Computed values

In the lab, HgS (phase not stated) shows an ionisation energy of 5.9 eV (photoelectric threshold). LDA predicts that the (10-10) surface of cinnabar (mercury(II) sulfide) (P3221) (4.8 Å film) (remark: doubtful: a label or description may not fit the structure that was computed) has an ionization potential of 6.21 eV.
HSEsol gives a (110) film of Ge2N2O (about 9 Å thick, with Sb for the outermost N) an ionization potential of 5.33 eV.
PBE predicts that clinopyroxene magnesium metagermanate (001) (10.2 Å film) has an ionization potential of 6.31 eV.
PBE predicts that θ-aluminum(III) oxide (001) (C2/m) (5.5 Å film) has an ionization potential of 6.54 eV.
Measurements on HgTe (F-43m) find an ionisation energy of 5.5 eV (photoelectric threshold). PBEsol+D3 predicts that the (10-10) surface of wurtzite HgTe (P63mc) (4.0 Å film) has an ionization potential of 4.99 eV.
PBEsol gives a sheet of Si5C3 an ionization potential of 4.88 eV.
LDA gives the (100) surface of LiC (Immm) (9.1 Å film) an ionization potential of 6.19 eV.
revPBE+D3(BJ) predicts that ordered Ge0.5Si0.5O2 (100) (Pmn21) (7.0 Å film) has an ionization potential of 6.83 eV.
HSE06 gives a thin (110)-oriented layer of zinc monoselenide (about 12 Å thick, with Te for the outermost Se) an ionization potential of 5.67 eV.
PBE gives Na2Bi2S3Te (010) (Cm) (6.3 Å film) an ionization potential of 4.61 eV.
revTPSS predicts that Ga2AlAs3 (010) (Imm2) (12.2 Å film) has an ionization potential of 5.15 eV.
LDA gives Ga2AlP3 (11-20) (P3m1) (7.8 Å film) an ionization potential of 5.64 eV.
HSE06 gives the (11-20) surface of HgZnSSe (P3m1) (8.0 Å film) an ionization potential of 6.19 eV.
PBE gives an isolated sheet of 1T-hafnium(IV) selenide (2 layers) an ionization potential of 5.44 eV.
LDA gives the (010) surface of InGaAlBSb4 (Cm) (8.5 Å film) an ionization potential of 4.99 eV.
PBEsol gives the (11-20) surface of MgCd3ZnTe5 (R3m) (9.0 Å film) an ionization potential of 5.39 eV.
PBE predicts that the (11-20) surface of InGa2Al2Sb5 (R3m) (6.6 Å film) has an ionization potential of 4.57 eV.
HSE06 predicts that InAlO3 (11-20) (R3c) (10.3 Å film) has an ionization potential of 7.70 eV.
HSE06@PBE gives a (001) film of InTaO4 (about 8 Å thick, with Se for the outermost O) an ionization potential of 6.31 eV.
r2SCAN gives a (11-20) film of Al4C2Si (about 7 Å thick (on the ordered crystal's own axes)) an ionization potential of 4.22 eV.
PBEsol predicts that the (110) surface of double perovskite Cs2AgInF6 (Fm-3m) (12.7 Å film) has an ionization potential of 5.99 eV.
PBEsol predicts that the (11-20) surface of Ga3AsSb2 (P3m1) (8.5 Å film) has an ionization potential of 4.66 eV.
rSCAN predicts that an isolated sheet of SnGeSb4Se8 (remark: doubtful) has an ionization potential of 5.65 eV.
PBE predicts that tetraindium triselenide (100) (Pnnm) (12.1 Å film) has an ionization potential of 4.20 eV.